rearranged form of bare β-Si3N4(0001), after adsorbing 5.3 Cl per nm², removal of one surface atom as SiCl4(g), 1.50 nm² cell | r²SCAN+rVV10 (remark: not checked against measurements; a rebuilt layer, which a real surface needn't reach; an upper bound) | E$_{removal}$ (easiest site found, any ligands from the surface) 8.85 eV
amorphous In-Ga-O with In:Ga = 1:1, O atom (bonded to 3 Ga; 2.74 Å from the defect) at interstitial H (charge -1; as H on metal; nearest metals Ga at 1.5 Å, Ga at 2.6 Å, Ga at 2.9 Å, In at 2.9 Å and Ga at 3.0 Å) | r²SCAN (remark: such values missed their lab check; a learned potential made the glass; usually not the lowest form at this charge; includes a lasting rearrangement of the glass) | ¹⁷O C_Q 4.43 MHz | asymmetry parameter η of the electric field gradient tensor 0.28
single Ge adatom on 1L-MoSe$_{2}$ | r²SCAN+rVV10 (remark: functionals disagree on its spin) | shortest distance to an Se atom at the most stable adsorption site 2.43 Å | z$_{ad}$ − z$_{top}$(clean) at the lowest-energy site 2.39 Å | atoms-in-molecules (AIM) charge at the lowest-energy site 0.19 e | abs(μ$_{spin}$) on the adatom (Hirshfeld, lowest site) 1.33 Bohr magnetons
reaction of VCl$_{4}$ with HCOOH to form V(HCOO)Cl$_{3}$ and HCl in the gas phase | collision-limit rate theory on ωB97M-V//ωB97X-D3(BJ) (remark: this method missed its lab check on rates; no saddle was found, and the real rate may be far lower; a second search found a slower path, over a saddle) | upper bound on log10 k$_{HPL}$ at 100 °C (k in cm³/molecule/s) -12.6 | upper bound on log10 k$_{HPL}$ at 200 °C (k in cm³/molecule/s) -12.0 | upper bound on log10 k$_{HPL}$ at 300 °C (k in cm³/molecule/s) -11.5 | upper bound on log10 k$_{HPL}$ at 400 °C (k in cm³/molecule/s) -11.2